First-principles data

tetragonal AtBaH (No. 129), (100) face, thickness t = 14.2 Å; HSE06 hybrid DFT; distance between the film's outermost nuclei: 12.37 Å; shortest distance between two atoms: 2.567 Å
LaYBC2 (I4mm), (100) surface, 5.6 Å film; r2SCAN meta-GGA (remark: doubtful: the cell's symmetry or starting geometry may have kept it from a lower structure); distance between the film's outermost nuclei: 3.849 Å
RbHS (R3m), (11-20) surface, 15.5 Å film; HSE06 hybrid DFT; distance between the film's outermost nuclei: 14.13 Å; shortest distance between two atoms: 1.344 Å
rhombohedral H2HfTe (No. 160), (11-20) face, thickness t = 5.3 Å; HSE06 hybrid DFT; distance between the film's outermost nuclei: 4.661 Å; shortest distance between two atoms: 1.884 Å
orthorhombic Cl2H2MgO (No. 62), (100) face, thickness t = 8.8 Å; HSE06 hybrid DFT; distance between the film's outermost nuclei: 8.680 Å; shortest distance between two atoms: 0.959 Å
orthorhombic CoH3Lu (No. 63), (100) face, thickness t = 7.1 Å; r2SCAN meta-GGA; distance between the film's outermost nuclei: 5.771 Å; shortest distance between two atoms: 1.548 Å
orthorhombic BaBrHO (No. 62), (010) face, thickness t = 10.8 Å; r2SCAN meta-GGA; distance between the film's outermost nuclei: 11.25 Å; shortest distance between two atoms: 0.962 Å
tetragonal Mo4PtTa5 (No. 123), (101) face, thickness t = 12.6 Å; r2SCAN meta-GGA; distance between the film's outermost nuclei: 11.70 Å
LiC2HO2 (P-1), (010) surface, 4.7 Å film; r2SCAN meta-GGA; distance between the film's outermost nuclei: 2.954 Å; shortest distance between two atoms: 1.084 Å
rhombohedral CdSe4Sn3 (No. 166), (10-10) face, thickness t = 4.8 Å; DFT (PBEsol) (remark: doubtful: the cells may differ in a second way, such as a distortion that only some of them made, so their differences needn't come from the stated change); distance between the film's outermost nuclei: 5.771 Å
rhombohedral AgF2H (No. 166), (11-20) face, thickness t = 9.2 Å; r2SCAN meta-GGA; distance between the film's outermost nuclei: 7.258 Å; shortest distance between two atoms: 1.135 Å
BaMgBiH (P4/nmm), (100) surface, 9.4 Å film; HSE06 hybrid DFT; distance between the film's outermost nuclei: 7.209 Å; shortest distance between two atoms: 2.496 Å
hexagonal TaTi2 (No. 191), (10-11) face, thickness t = 11.3 Å; r2SCAN meta-GGA (remark: doubtful: the cell's symmetry or starting geometry may have kept it from a lower structure); distance between the film's outermost nuclei: 9.294 Å
SrNiH6 (R-3m), (11-20) surface, 4.7 Å film; HSE06 hybrid DFT; distance between the film's outermost nuclei: 4.361 Å; shortest distance between two atoms: 1.469 Å
SrPtH4 (Immm), (001) surface, 14.0 Å film; HSE06 hybrid DFT; distance between the film's outermost nuclei: 13.04 Å; shortest distance between two atoms: 1.635 Å
trigonal BrCa2H3 (No. 164), (11-20) face, thickness t = 11.6 Å; HSE06 hybrid DFT; distance between the film's outermost nuclei: 10.19 Å; shortest distance between two atoms: 2.174 Å